Simulation summary

When TaRuCu2 (I4/mmm) is calculated with DFT-PBEsol, the bulk modulus K is 227 GPa.
When Cu4MnTe2Se2 (C2) is calculated with PET-OMat-S (machine-learned potential), the bulk modulus K is 55 GPa.
We ran DFT-PBEsol on In5NP3As (R3m) and found that its bulk modulus K is 69 GPa.
We ran DFT-PBEsol on CaPd4P2 (P4_2/mnm) and found that its bulk modulus K is 153 GPa.
We ran Stillinger-Weber (force field) on ordered Cd0.75Zn0.25Te0.75Se0.25 (Cm) and found that its bulk modulus K is 48 GPa.
We ran PET-OMAD-S (machine-learned potential) on CaMgAg4Au (I-4m2) and found that its bulk modulus K is 80 GPa.
When ordered Hg0.25Zn0.75Te (Pmm2) is calculated with PET-OMat-S (machine-learned potential), the bulk modulus K is 40 GPa.
When ordered Mg0.5Cd0.25Zn0.25S (Cm) is calculated with PET-OMAD-S (machine-learned potential), the bulk modulus K is 61 GPa.